Computed values

Cl4ORuTl, Te_{Cl} in a sheet, 1/16 substitution by r²SCAN (remark: doubtful) -> density of states N(E) averaged over approximately EF ± 0.4 eV 0.331 states/eV per atom
orthorhombic NbO8Ti3 in Pmm2, orthorhombic, Ti_{i}^{×}, supercell size: 24 atoms by rev-vdW-DF2 -> density of states N(E) averaged over approximately EF ± 0.4 eV 0.663 states/eV per atom
CuFeCo4Se8 in I-4m2, neutral Se vacancy (next to 3 Co and 1 Fe), 28-atom cell by HSE06 (remark: not the ground state) -> density of states N(E) averaged over approximately EF ± 0.4 eV 0.102 states/eV per atom, spin polarization around the Fermi energy 66.05 %, total spin magnetic moment of the cell 10 Bohr magnetons, highest spin moment of any atom 3.754 Bohr magnetons
Mg14InBi in P4/mmm by HSEsol -> density of states N(E) averaged over approximately EF ± 0.4 eV 0.364 states/eV per atom